{"formula": "Ga4TeSSe2", "sg": "P3m1", "case": "I substituting for S, 1 in 4", "xc": "DFT-LDA", "remark": "doubtful: it includes the strain energy of another functional's geometry", "ΔE_sub [eV]": 1.08}
{"formula": "monoclinic ordered Sc0.5Al0.5N", "sg": "C2/m", "case": "point defect Ge_Al (site 2 of 2), 1 in 6", "xc": "DFT (PBE)", "ΔE_sub [eV]": 3.83}
{"formula": "beta-Si3N4", "sg": "P63/m", "case": "B substituting for Si, 1 in 12", "xc": "DFT (PBEsol)", "ΔE_sub [eV]": 2.65}
{"formula": "hexagonal MoNbCN", "sg": "P6_3mc", "case": "point defect P_C, 1 in 8", "xc": "DFT (PBE)", "ΔE_sub [eV]": 0.65}
{"formula": "monoclinic ordered Cd0.5Zn0.25Hg0.25S0.25Se0.75", "sg": "Pm", "case": "point defect Sb_Se (next to 1 Cd, 2 Hg and 1 Zn), 1 in 12", "xc": "r2SCAN meta-GGA", "remark": "doubtful: it includes the strain energy of another functional's geometry", "ΔE_sub [eV]": 1.94}
{"formula": "tetragonal Pb3SSe2", "sg": "I4/mmm", "case": "point defect P_Se, 1 in 10", "xc": "DFT (PBEsol)", "ΔE_sub [eV]": 1.73}
{"formula": "tetragonal ordered Ge0.5SiSn0.5C", "sg": "I-4m2", "case": "point defect Ga_Ge, 1 in 5", "xc": "PBE+D3", "remark": "doubtful: it includes the strain energy of another functional's geometry", "ΔE_sub [eV]": 0.29}
{"formula": "GeSi5", "sg": "P-1", "case": "Al substituting for Ge, 1 in 4", "xc": "rSCAN", "remark": "doubtful: it includes the strain energy of another functional's geometry", "ΔE_sub [eV]": 0.78}
{"formula": "monoclinic ordered Ge1.5Si1.5N4", "sg": "Pm", "case": "point defect Sb_Ge (site 3 of 3), 1 in 6", "xc": "PBE+D3", "remark": "doubtful: it includes the strain energy of another functional's geometry", "ΔE_sub [eV]": 4.05}
{"formula": "Td-WTe2", "case": "point defect As_Te (site 3 of 4), 1 in 16", "xc": "PBE+D3(BJ)", "ΔE_sub [eV]": 0.31}
{"formula": "triclinic In2PO5", "sg": "P-1", "case": "point defect N_O (site 3 of 5), 1 in 20", "xc": "r2SCAN meta-GGA", "remark": "doubtful: it includes the strain energy of another functional's geometry", "ΔE_sub [eV]": 4.36}
{"formula": "InGa4AlSb6", "sg": "P3m1", "case": "Zn substituting for Ga (site 4 of 4), 1 in 12", "xc": "PET-OMAD-S (machine-learned potential)", "ΔE_sub [eV]": 0.43}
{"formula": "osbornite (TiN)", "case": "vanadium on the Ti site, 1 in 16", "xc": "SevenNet-l3i5 (machine-learned potential)", "ΔE_sub [eV]": 1.67}
{"formula": "Sn5Ge3", "sg": "P-43m", "case": "Al substituting for Ge, 1 in 12", "xc": "r2SCAN meta-GGA", "remark": "doubtful", "ΔE_sub [eV]": 0.09}
{"formula": "trigonal Li", "sg": "P-3m1", "case": "point defect Ga_Li, 1 in 72", "xc": "MACE-MPA-0 (machine-learned potential)", "ΔE_sub [eV]": -0.83}
{"formula": "hexagonal WNbS2Se2", "sg": "P-6m2", "case": "point defect P_S, 1 in 8", "xc": "PBE+D3(BJ)", "ΔE_sub [eV]": 1.59}
{"formula": "cubic HgBa", "sg": "Pm-3m", "case": "point defect Cd_Hg, 1 in 16", "xc": "DFT (PBE)", "ΔE_sub [eV]": 0.41}
{"formula": "monoclinic ordered Sn0.2Si0.3Ge0.5", "sg": "Cm", "case": "point defect Bi_Sn (site 2 of 2), 1 in 6", "xc": "DFT (PBE)", "remark": "doubtful", "ΔE_sub [eV]": 0.83}
{"formula": "vacancy-ordered double perovskite SnCs2I6", "case": "point defect Ge_Sn, 1 in 4", "xc": "DFT-LDA", "remark": "doubtful: it includes the strain energy of another functional's geometry", "ΔE_sub [eV]": 0.98}
{"formula": "monoclinic ordered TiTaSi1.5Ge0.5", "sg": "Pm", "case": "point defect Ga_Ge, 1 in 4", "xc": "DFT (PBE)", "ΔE_sub [eV]": 0.00}
{"formula": "rhombohedral ordered Sn0.25Si0.75", "sg": "R3m", "case": "point defect Sb_Sn, 1 in 7", "xc": "DFT (PBEsol)", "ΔE_sub [eV]": 0.42}
{"formula": "ZnAlGaSe4", "sg": "I-4", "case": "Cd substituting for Ga, 1 in 5", "xc": "PET-OMat-S (machine-learned potential)", "ΔE_sub [eV]": 0.82}
{"formula": "zincblende GaN", "sg": "F-43m", "case": "point defect O_N, 1 in 16", "xc": "PBE+D3(BJ)", "remark": "doubtful: it includes the strain energy of another functional's geometry", "ΔE_sub [eV]": -0.93}
{"formula": "KLaTi2O6", "sg": "Amm2", "case": "Bi substituting for La, 1 in 4", "xc": "vdW-DF-cx", "remark": "doubtful: it includes the strain energy of another functional's geometry", "ΔE_sub [eV]": 6.89}